Calculated properties

With rev-vdW-DF2, we obtain for Ru(cyclo[C(CHCH3)CHCHCHCH])(EtCp) adsorbed on Ru(10-11) (remark: this method missed its lab check) a formation energy (against Ru(s), CH4(g) and H2(g)) of 10.18 eV.
With hybrid DFT (HSE06), we obtain for the O-site N dopant in amorphous InGaZnO (In/Ga/Zn = 3/2/1) (O site, original bond lengths Ga–O 1.87 Å, Zn–O 2.04 and 2.09 Å, In–O 2.10 Å, E_F at the CBM, referenced to ½N2 and ½O2) (remark: a learned potential made the glass; not checked against measurements, and a related check on crystals missed; one site in one model; includes a lasting rearrangement of the glass) a formation energy (charge +1) of 6.17 eV.
With optB88-vdW//rev-vdW-DF2, we obtain for adsorbed CH3CH2C(O)CHCHCHCHCH on Mo(110) (remark: the same calculation in rev-vdW-DF2 missed its lab check) a formation energy (against CH4(g), H2O(g) and H2(g)) of 4.47 eV.
With optB88-vdW//rev-vdW-DF2, we obtain for Ti(N(CH3)2)3 adsorbed on Si-terminated TiSi(210) (axes b < c < a) (remark: the same calculation in rev-vdW-DF2 missed its lab check) a formation energy (against Ti(s), CH4(g), NH3(g) and H2(g)) of 1.62 eV.
With DFT (r2SCAN), we obtain for N on O's site in amorphous InGaZnO4 of low density (5.24 g/cm³) (at an O site originally bonded to Ga at 1.82 Å, Ga at 1.89 Å, Zn at 2.03 Å, Fermi level at the conduction band minimum, against ½N2 and ½O2) (remark: a learned potential made the glass; not checked against measurements, and a related check on crystals missed; one site in one model) a formation energy (charge -1) of 4.03 eV.
Calculations on C2H5/MoSi2(110) (tetragonal phase, Mo/Si-terminated) with RPBE//rev-vdW-DF2 (remark: the same calculation in rev-vdW-DF2 missed its lab check) yield a formation energy (against CH4(g) and H2(g)) of 1.75 eV.
Calculations on O interstitial in amorphous In-Ga-Zn-O (In:Ga:Zn = 1:2:1) (at a site where it rests at charge 0 as a peroxide ion, with O bonded to Zn at 2.00 Å, Zn at 2.03 Å, Zn at 2.14 Å, and O bonded to Ga at 2.03 Å, Fermi level at the conduction band minimum, against ½O2) with DD-PBE0 (remark: a learned potential made the glass; not checked against measurements, and a related check on crystals missed; a single hole may be bound too weakly; one site in one model) yield a formation energy (charge -1) of 0.06 eV.
Calculations on Rh(CH3NC(CH2)NCH3)(CO)2 adsorbed on Si-terminated MnP-type RhSi(011) (axes b < a < c) with optB88-vdW//rev-vdW-DF2 (remark: the same calculation in rev-vdW-DF2 missed its lab check) yield a formation energy (against Rh(s), CH4(g), NH3(g), H2O(g) and H2(g)) of 5.68 eV.
With DFT (r2SCAN), we obtain for oxygen vacancy near the Si4O5N2/Si(001) interface (d = 2.8 Å into a-Si4O5N2 from interface 1, 2 Si nearest neighbors, E_F − E_V(Si) = 0, O2-molecule chemical potential) (remark: one site in one model; not checked against measurements) a formation energy (charge +2) of 7.65 eV and a formation energy (charge +1) of 6.97 eV.
With HSE06 (relaxed in HSE06), we obtain for the O-site F dopant in amorphous InGaZnO (In/Ga/Zn = 10/1/1) (where the host O had bonds of 1.86 Å to Ga and 2.18, 2.24 and 2.28 Å to In, Fermi level at the bottom of the conduction band, with respect to 1/2 F2 and 1/2 O2) (remark: a learned potential made the glass; not checked against measurements; one site in one model; the glass itself moved as HSE06 relaxed it) a formation energy (charge -1) of 0.51 eV.
With HISS, we obtain for N-doped amorphous In-Ga-O (one N_O, In:Ga = 1:2) (O site, host d(O–Ga) = 1.88, 1.94, 2.03, 2.07 Å, E_F = E_CBM, μ = ½E(N2) and ½E(O2)) (remark: a learned potential made the glass; not checked against measurements, and a related check on crystals missed; one site in one model) a formation energy (charge +1) of 6.65 eV and a formation energy (charge -1) of 3.75 eV.
Calculations on Cl-doped amorphous In-Zn-O (one Cl_O, In:Zn = 1:2) (O position with first-shell Zn at 1.95, 2.03 Å and In at 2.12, 2.51 Å in the undefected host, E_F at the CB minimum, (1/2)Cl2 and (1/2)O2 as energy references) with DFT (r2SCAN) (remark: a learned potential made the glass; not checked against measurements; one site in one model; in a larger cell the conduction band may take its electrons; includes a lasting rearrangement of the glass) yield a formation energy (charge -1) of 2.54 eV.